With MACE-MPA-0 (machine-learned potential), we obtain for an atomically thin sheet of W<sub>2</sub>SeTe<sub>3</sub> (Pm) (1L) (remark: doubtful: it includes the strain energy of another functional's geometry) a formation energy of -0.2 eV per atom.
With r2SCAN, we obtain for Hf<sub>3</sub>ZrSi<sub>4</sub>Se<sub>2</sub>S<sub>2</sub> (I4mm) a formation energy of -1.2 eV per atom.